Computed values

A $\mathrm{O_{i}}$-$\mathrm{Hf_{La}}$ pair in A-type La$_{2}$O$_{3}$ (charge 0, spin 1/2, about Cs symmetry, nucleus: La with 7 O at 2.37 to 2.72 Å, 2.42 Å from the atom with the most spin) was studied in HSE (remark: this charge is never the stable one; the isotropic part lacks core polarization), where its smallest-magnitude principal value of the ¹³⁹La hyperfine tensor equals 41.2 MHz, its ¹³⁹La A-tensor principal component (intermediate in magnitude) equals 41.4 MHz and its lanthanum-139 principal hyperfine constant A$_{zz}$ (largest in magnitude) equals 105 MHz.
Within HSE, the point defect $\mathrm{La_{Hf}}$ in orthorhombic HfO$_{2}$ (Pca2$_{1}$, #29) (charge +2, spin 3/2, about C1 symmetry, nucleus: La with 8 O at 2.28 to 2.95 Å, part of the defect, 4.67 Å from the atom with the most spin) (remark: a lower, rearranged state exists; the ground state is unsure; the defect's images may have set the spin's place; the electron may be partly the host's own; the isotropic part lacks core polarization) is found to have a smallest-magnitude principal value of the ¹³⁹La hyperfine tensor of 26.9 MHz, a ¹³⁹La A-tensor principal component (intermediate in magnitude) of 38.2 MHz and a lanthanum-139 principal hyperfine constant A$_{zz}$ (largest in magnitude) of 74.0 MHz.